RhIr4 (space group I4/m, No. 87) by r2SCAN meta-GGA -> K0 361 GPa
HfSn2 (space group Fddd, No. 70) by r2SCAN+rVV10 -> K0 101 GPa
Y4O4NI (space group P-3m1) by r2SCAN+rVV10 -> K0 113 GPa
niobium dioxide (NbO2) (space group P21/c, No. 14) by r2SCAN meta-GGA -> K0 229 GPa; vs expt.: NbO2 (tetragonal, I41/a): bulk modulus 235.42 GPa (296 K, adiabatic, Hill average from single-crystal constants, ultrasonic pulse)
TlNb3O8 (space group C2/m, No. 12) by r2SCAN+rVV10 -> K0 75 GPa
Ba2SrBeO4 (space group P21/c, No. 14) by r2SCAN+rVV10 -> K0 83 GPa
Cu2Nb8O21 (space group C2/m, No. 12) by r2SCAN meta-GGA -> K0 225 GPa
RbY2Au4 (space group I4/mmm, No. 139) by r2SCAN meta-GGA -> K0 48 GPa